According to PBEsol, rock-salt zirconium nitride (Fm-3m, no. 225) has a length of lattice vector a of 4.551 Å, a crystallographic density D<sub>x</sub> of 7.413 g/cm³, an average nearest-neighbor distance ⟨d<sub>NN</sub>⟩ of 2.276 Å, a minimum first-shell distance around N of 2.276 Å and a first-shell N bond distance (max.) of 2.276 Å. Measurements on it find a = 4.56 Å (NaCl type) and a density of 7.349 g/cm³ (NaCl type, X-ray density). According to r2SCAN, monoclinic ordered Cd<sub>0.75</sub>Zn<sub>0.25</sub>Se (P2<sub>1</sub>, no. 4) has a length of lattice vector a of 7.377 Å, a b of 6.932 Å, a c lattice constant of 8.518 Å, a crystallographic density D<sub>x</sub> of 5.478 g/cm³, an average nearest-neighbor distance ⟨d<sub>NN</sub>⟩ of 2.553 Å and a ∠(a, c) of the conventional cell of 90.03 degrees. At the PBEsol level, ZnHgSSe (R3m) (-0.5% biaxial strain in the (0001) plane) shows a length of lattice vector a of 4.049 Å, a c lattice constant of 20.05 Å, a crystallographic density D<sub>x</sub> of 6.600 g/cm³, an average nearest-neighbor distance ⟨d<sub>NN</sub>⟩ of 2.400 Å, a minimum first-shell distance around Hg of 2.533 Å and a first-shell Hg bond distance (max.) of 2.627 Å. According to PBEsol, rhombohedral ordered Sn<sub>0.2</sub>Ge<sub>0.2</sub>Si<sub>0.6</sub> (R3m, no. 160) has a length of lattice vector a of 4.028 Å, a c lattice constant of 49.48 Å, a crystallographic density D<sub>x</sub> of 3.949 g/cm³, an average nearest-neighbor distance ⟨d<sub>NN</sub>⟩ of 2.412 Å, a minimum first-shell distance around Sn of 2.525 Å and a first-shell Sn bond distance (max.) of 2.639 Å.